First-principles data

Cu(N2)(AsF6) (Pnma), NM calculation
functional: r2SCAN+rVV10
D_calc: 3.40 g cm⁻³
E_coh: 3.89 eV atom⁻¹

Mg15BeO16 (P42/mmc)
functional: r2SCAN0
D_calc: 3.55 g cm⁻³
ΔE vs. competing phases: 790 meV per atom

Cs2NiC2 (P-3m1)
functional: r2SCAN+rVV10
D_calc: 4.34 g cm⁻³
ΔE vs. competing phases: 108 meV per atom
E_coh: 4.31 eV atom⁻¹

Mg12Sb3AsN4 (P4/mmm)
functional: r2SCAN+rVV10
D_calc: 4.11 g cm⁻³
ΔE vs. competing phases: 3 meV per atom
E_coh: 3.44 eV atom⁻¹